Computed values

diamond cubic silicon, Sn_Si-Cu_i complex, charge 0, spin 1/2, about C2v symmetry, nucleus: Si with 3 Si at 2.34 to 2.37 Å, 1 Cu at 2.44 Å and 1 Sn at 2.59 Å, 2.44 Å from the atom with the most spin, mean of 2 alike
functional: HSE06
remark: probably depends on the cell's size; the isotropic part lacks core polarization
²⁹Si isotropic hyperfine coupling constant: -28.6 MHz
²⁹Si dipolar hyperfine coupling T (A∥ = a_iso + 2T): 0.34 MHz

substitutional F on the O site in amorphous In-Ga-O (In:Ga = 1:1), mean over sites
functional: HISS
remark: a learned potential made the glass; not checked against measurements; the sites that gave a value needn't be typical
Fermi level, counted upwards from the conduction band minimum, at which the ion takes two electrons and parts into a neutral O vacancy and a distant ion (charge +1): 0.35 eV

initially bare diamond(100), with symmetric dimers (2×1), then modified (added F: 4.0 per nm²), recoil ejection of F from the surface, kick along the outward normal to the F atom, which has 1 F-C bond to the surface and is outermost, 1.01 nm² cell at 0 K
functional: RPBE on r2SCAN geometries
remark: the same calculation in r2SCAN missed its lab check on differences between elements' cohesive energies
E_removal (neutral F to infinite separation, unrelaxed): 4.90 eV

bare GaN(10-10), surface N atom (bonded to 3 Ga, and to F of the adsorbate; 0.1 Å below the adsorbate-free surface's top heavy atom) beside reacted SF6 (split into F3S (on N), F (on N) and 2 × F (on Ga)), coverage 1.01 per nm²
functional: r2SCAN on r2SCAN+rVV10 geometries
remark: other products may be lower
ground-state q_Bader(N): -0.80 e

MgZnO2 (Pmc21) with F on 6.25% of the O sites (2.6×10²¹ cm⁻³), ordered alloy, periodic array of neutral dopants, site beside 2 Mg and 2 Zn, at the undoped r2SCAN lattice, site symmetry m, no spin-orbit coupling
functional: TASK on r2SCAN geometries
remark: not checked against measurements; another form is close in energy, and other methods may prefer it
Fermi energy EF above the conduction-band minimum (CBM): 1.461 eV

2H-phase WS2 (P63/mmc) with 2.08% Sb-for-S substitution (dopant concentration 7.7×10²⁰ cm⁻³), bulk layered crystal, periodic array of neutral dopants, at the undoped r2SCAN+rVV10 lattice, no spin-orbit coupling
functional: LAK on r2SCAN+rVV10 geometries
remark: not checked against measurements
E_VBM − EF (pristine host, rigid bands, equal hole concentration): 0.437 eV
rigid-band DOS at EF of the host at the same p-type carrier concentration: 3e+21 per eV per cm³

polar orthorhombic (Pca21) Hf0.5Zr0.5O2 with Sn on 6.25% of the cation sites, (001) film at +2% biaxial strain, one quasi-random Hf15Zr15Sn2O64 cell, uniform polarization reversal with the polar and spacer layers swapping roles
functional: r2SCAN+rVV10
remark: not checked against measurements; the path passes a structure below both polar states
ΔEsw (switching barrier): 11.5 meV per formula unit

MoB-type tungsten monoboride
functional: PBEsol
remark: not checked against measurements
spin-summed Fermi surface area: 29.4 Å⁻²
average Fermi velocity: 7.10 ×10⁵ m/s
N(EF): 0.293 states/(eV atom)

Ge dangling bond back-bonded to three Ge atoms near the GeO2/Ge(001) interface, 1.5 Å into the Ge from interface 2, total charge 0, reaction: Ge• + HF → Ge-F + H
functional: r2SCAN
remark: one path at one site in one model; the released atom ends up bonded, not free; only H's modes are counted; not checked against measurements
forward-barrier shift from zero-point motion with hydrogen: -0.200 eV
zero-point energy correction to the forward activation energy, with deuterium: -0.141 eV
ZPE(transition state) − ZPE(final state) for hydrogen: -0.116 eV
ΔZPE of the reverse barrier with deuterium: -0.082 eV
change in reaction energy due to zero-point energy, for hydrogen: -0.083 eV
ZPE correction to the reaction energy (D): -0.059 eV

a single Os adatom on Ru(10-10)
functional: transition-state theory on RPBE with PBEsol's prefactor
remark: the same calculation in r2SCAN+rVV10 missed its lab check on barriers; functionals disagree on its spin; the slab's magnetism may be an artefact; the prefactor is assumed, and may be tenfold off
exchange rate per path with a surface atom at 25 °C: 1.4e-13 s⁻¹
exchange rate per path with a surface atom at 100 °C: 1.7e-08 s⁻¹
exchange rate per path with a surface atom at 250 °C: 0.011 s⁻¹
exchange rate per path with a surface atom at 400 °C: 18 s⁻¹

amorphous SiO2 of ordinary density, built by bond switching, one Xe atom, at one cell's lowest site, centred 3.22 Å from the nearest atom of the undisturbed glass, closest contact Xe to O 3.30 Å
functional: r2SCAN on r2SCAN+rVV10 geometries
remark: not checked against measurements; the glass is a bond-switching model
energy of solution from the gas phase (negative if energetically favourable): 0.11 eV

bare Mo(110), C atom (bonded to H, 2 C and Ru, and to Mo of the surface; C-C 1.43 to 1.50 Å, C-Ru 2.25 Å, C-surface Mo 2.55 Å) of intact adsorbed (benzene)(1,3-cyclohexadiene)ruthenium, coverage 0.89 per nm²
functional: PBEsol ΔSCF on r2SCAN+rVV10 geometries
remark: not checked against measurements; partly dissociated, with a bond stretched by over 18%
core-level C 1s binding-energy shift (relative to C bonded to H, 2 C and Ru in gaseous Ru(C6H6)(chd), a mean over 6 such atoms, after adding the adsorbate-free surface's work function): -1.14 eV